DFT results

formula  symmetry  method  result
ordered Rb0.5K0.5CaAs  P4mm  r2SCAN+rVV10  mh* (ab plane) 3.9 m_e; mh* along c 1.7 m_e
Cu6OF11  P1  DFT-r2SCAN  copper 3d occupation number per atom 9.1; normalized first moment of the occupied Cu 3d projected density of states about the VBM -2.31 eV; oxygen 2p occupation number per atom 5.0; normalized first moment of the occupied O 2p projected density of states about the VBM -2.65 eV; fluorine 2p occupation number per atom 5.7; normalized first moment of the occupied F 2p projected density of states about the VBM -4.47 eV
Hf2TaPt9  P4/mmm  DFT-r2SCAN  Fermi-level DOS including spin-orbit effects 0.52 per eV per atom; cohesive energy including spin-orbit coupling 6.42 eV per atom
TiAuGa  P63/mmc  DFT-r2SCAN  bandgap calculated with spin–orbit coupling (SOC) 0.00 eV